First-principles data

IrTeBr (R3m, rhombohedral) / r²SCAN+rVV10 / formation energy -0.30 eV per atom